{"compound": "rock salt zinc oxide", "space_group": "Fm-3m, No. 225", "system": "(001)-plane biaxial strain: -0.5%", "method": "GW (G0W0@PBE)", "computed smallest direct gap [eV]": 3.403, "measured": "unstrained ZnO (wurtzite, P63mc): band gap 3.35 eV (300 K, direct)"}
{"compound": "Li2TaNbO6", "space_group": "R3, No. 146", "system": "under biaxial strain of +2.4% in the (0001) plane, other dimensions fixed", "method": "GGA-PBEsol", "computed smallest direct gap [eV]": 3.448}
{"compound": "InB2N3", "space_group": "Cmc2_1, No. 36", "system": "(100)-plane biaxial strain: +1.5%", "method": "PBE0@PBE", "computed smallest direct gap [eV]": 2.348}
{"compound": "ferroelectric LiTaO3", "space_group": "R3c", "system": "+1% uniaxial strain along [11-20]", "method": "PBE0@PBE", "computed smallest direct gap [eV]": 6.313, "measured": "unstrained LiTaO3 (R3c): smallest direct gap 4.9 eV (298 K)"}
{"compound": "MgZnTe2", "space_group": "R3m, No. 160", "system": "pressurized to 0.5 GPa", "method": "GGA-PBE", "computed smallest direct gap [eV]": 1.449}
{"compound": "alpha-germanium nitride", "method": "HSE06@PBE", "computed smallest direct gap [eV]": 3.734}
{"compound": "KInSTe", "space_group": "Pmm2, No. 25", "method": "SCAN", "computed smallest direct gap [eV]": 0.463}
{"compound": "SeS2 (selenium disulfide)", "space_group": "C2, No. 5", "system": "under biaxial strain of +2% in the (010) plane, other dimensions fixed", "method": "GW (G0W0@PBE)", "computed smallest direct gap [eV]": 2.180}
{"compound": "wurtzite cadmium telluride", "method": "PBE+D3", "computed smallest direct gap [eV]": 0.605, "measured": "CdTe (hexagonal, P63mc): optical gap 1.41 eV (SILAR-grown polycrystalline film, 272 nm thick, grain size about 22 nm)"}
{"compound": "In2GaPAs2", "space_group": "Cm", "method": "GGA-PBEsol", "remark": "doubtful: the gap is so narrow that the bands may be crossed or inverted", "computed smallest direct gap [eV]": 0.111}
{"compound": "W4S5Se3", "space_group": "Pm, No. 6", "system": "Pm chemical order, 25% hetero-pairs", "method": "r²SCAN0", "computed smallest direct gap [eV]": 2.672}
{"compound": "Mg3Sb2 (magnesium antimonide)", "space_group": "P-3m1, No. 164", "system": "uniaxially strained by +1.6% along [0001]", "method": "GW (G0W0@PBE)", "computed smallest direct gap [eV]": 1.752}
{"compound": "pseudobrookite magnesium dititanate", "system": "(001)-plane biaxial strain: +2%", "method": "GFN1-xTB (tight binding)", "computed smallest direct gap [eV]": 1.730, "measured": "unstrained MgTi2O5 (pseudobrookite, Cmcm): band gap 3.4 eV"}
{"compound": "MgZn5S6", "space_group": "P3m1, No. 156", "method": "HSE06+D3(BJ)", "computed smallest direct gap [eV]": 3.525}
{"compound": "CsRbCa2Cl6", "space_group": "P4/mmm, No. 123", "method": "GGA-PBEsol", "computed smallest direct gap [eV]": 5.382}
{"compound": "SnSi5", "space_group": "Imm2", "method": "RPBE", "computed smallest direct gap [eV]": 0.640}